formula & system & method & remark & result \\
\hline
Ba-substituted Ruddlesden-Popper Sr$_{4}$Ti$_{3}$O$_{10}$ (4 Ba on Sr sites per 2 f.u.) & lowest arrangement found, stress-free, space group Fmm2, the ideal Ruddlesden-Popper cell's axes a ≤ b & PBEsol on r2SCAN+rVV10 geometries & not checked against measurements & mean Born effective charge of Sr along a 2.36 e; mean Born effective charge of Sr along b 2.36 e; mean Born effective charge of Sr along c 3.15 e; mean Born effective charge of Ba along a 2.82 e; mean Born effective charge of Ba along b 2.82 e; mean Born effective charge of Ba along c 2.39 e \\
Gd-substituted SrZrO$_{3}$ perovskite (2 Gd replacing Sr, 1 Sr vacancy, 8-f.u. cell) & Pm-symmetry configuration, lowest in energy of those found, stress σ = 0, pseudocubic directions with c ≥ b ≥ a & PBEsol on r2SCAN+rVV10 geometries & not checked against measurements & mean Born effective charge of Sr along a 2.43 e; mean Born effective charge of Sr along b 2.46 e; mean Born effective charge of Sr along c 2.55 e; mean Born effective charge of Gd along a 3.95 e; mean Born effective charge of Gd along b 3.63 e; mean Born effective charge of Gd along c 3.74 e \\